Calculated properties

According to r2SCAN+rVV10//rev-vdW-DF2, the reaction Ru(CH3CH(CH2)CH3)Cl3* + H* → RuCl3* + CH3CH(CH3)CH3* on Al/Ru-terminated RuAl(110) (remark: this method puts whole depositions too far uphill; the slab's lower magnetic state isn't used) has a reaction energy at infinite separation of the adsorbed species of 0.72 eV.
At the RPBE//rev-vdW-DF2 level, the reaction Cu(P(CH3)3)(acac)* + H* → Cu(P(CH3)3)* + Hacac* on Al/Cu-terminated θ-CuAl2(101) (Hacac: acetylacetone (enol), acac: acetylacetonate) (remark: this method puts whole depositions too far uphill) shows a reaction energy at infinite separation of the adsorbed species of 0.13 eV.